Formula, Symmetry, Theory, Result
Ba3PdAu, C2/m, r²SCAN, unscreened intraband plasma energy 2.54 eV; lowest of the three principal unscreened plasma energies 2.43 eV; lowest plasmon frequency 8.68 eV; solar absorptance of an opaque sample 50 %; T_vis of a 10 nm film 48 %; width of the energy range where the principal components of Re ε differ in sign 0.00 eV
tetragonal Al2Ru2Sc, No. 127, r²SCAN, unscreened intraband plasma energy 3.79 eV; lowest plasmon frequency 18.23 eV; solar absorptance of an opaque sample 46 %; T_vis of a 10 nm film 28 %; width of the energy range where the principal components of Re ε differ in sign 0.00 eV; mean imaginary part of the interband dielectric function from 800 to 2500 nm 32
ScRh2Si2, I4/mmm, r²SCAN, unscreened intraband plasma energy 4.41 eV; lowest of the three principal unscreened plasma energies 3.79 eV; lowest plasmon frequency 18.37 eV; localised surface plasmon Q factor (−ε1/ε2) for 633 nm light 0.09; solar absorptance of an opaque sample 42 %; T_vis of a 10 nm film 27 %
tetragonal Ga6PdY, No. 123, r²SCAN, unscreened intraband plasma energy 5.12 eV; lowest of the three principal unscreened plasma energies 3.68 eV; lowest plasmon frequency 14.31 eV; localised surface plasmon Q factor (−ε1/ε2) for 633 nm light 0.09; solar absorptance of an opaque sample 34 %; T_vis of a 10 nm film 17 %
hexagonal Al13Au9Sr4, No. 187, r²SCAN, unscreened intraband plasma energy 3.87 eV; lowest of the three principal unscreened plasma energies 2.72 eV; lowest plasmon frequency 13.48 eV; localised surface plasmon Q factor (−ε1/ε2) for 633 nm light 0.77; solar absorptance of an opaque sample 32 %; T_vis of a 10 nm film 35 %
orthorhombic Al3Zn3Sc2, No. 38, r²SCAN, unscreened intraband plasma energy 4.52 eV; lowest of the three principal unscreened plasma energies 4.19 eV; lowest plasmon frequency 14.57 eV; localised surface plasmon Q factor (−ε1/ε2) for 633 nm light 0.19; solar absorptance of an opaque sample 37 %; T_vis of a 10 nm film 21 %
monoclinic GaInAuCa, No. 12, r²SCAN, unscreened intraband plasma energy 4.54 eV; lowest of the three principal unscreened plasma energies 4.04 eV; lowest plasmon frequency 11.90 eV; localised surface plasmon Q factor (−ε1/ε2) for 633 nm light 0.14; solar absorptance of an opaque sample 39 %; T_vis of a 10 nm film 22 %
tetragonal Cu3Ir, No. 129, r²SCAN, unscreened intraband plasma energy 5.74 eV; lowest of the three principal unscreened plasma energies 4.80 eV; localised surface plasmon Q factor (−ε1/ε2) for 633 nm light 0.54; solar absorptance of an opaque sample 29 %; T_vis of a 10 nm film 18 %; width of the energy range where the principal components of Re ε differ in sign 0.00 eV
orthorhombic InRhY, No. 62, r²SCAN, unscreened intraband plasma energy 3.68 eV; lowest of the three principal unscreened plasma energies 2.35 eV; lowest plasmon frequency 13.14 eV; solar absorptance of an opaque sample 42 %; T_vis of a 10 nm film 22 %; width of the energy range where the principal components of Re ε differ in sign 0.00 eV
tetragonal Pt3Mn, No. 139, r²SCAN, unscreened intraband plasma energy 4.13 eV; lowest of the three principal unscreened plasma energies 3.71 eV; localised surface plasmon Q factor (−ε1/ε2) for 633 nm light 0.14; solar absorptance of an opaque sample 33 %; T_vis of a 10 nm film 13 %; width of the energy range where the principal components of Re ε differ in sign 0.00 eV
CaNiCuP2, I-4m2, r²SCAN, unscreened intraband plasma energy 4.30 eV; lowest plasmon frequency 17.65 eV; localised surface plasmon Q factor (−ε1/ε2) for 633 nm light 0.10; solar absorptance of an opaque sample 53 %; T_vis of a 10 nm film 43 %; width of the energy range where the principal components of Re ε differ in sign 0.07 eV
orthorhombic NiBaGe3, No. 63, r²SCAN, unscreened intraband plasma energy 4.26 eV; lowest of the three principal unscreened plasma energies 3.19 eV; lowest plasmon frequency 12.95 eV; localised surface plasmon Q factor (−ε1/ε2) for 633 nm light 0.09; solar absorptance of an opaque sample 41 %; T_vis of a 10 nm film 25 %